First-principles data

At the DFT-PBEsol level, AuCuO (P21/m) (+0.5% biaxial strain in the (100) plane) shows a V/N of 14.8 Å³/atom. At the PBEsol+U level, LiUO3 (R-3c, #167) shows a computed band gap of 3.06 eV.